Simulation summary

crystal	space group	theory	calculated band gap [eV]
Mg3Zn3GeS8	C2/m, no. 12	DFT-r2SCAN	0.62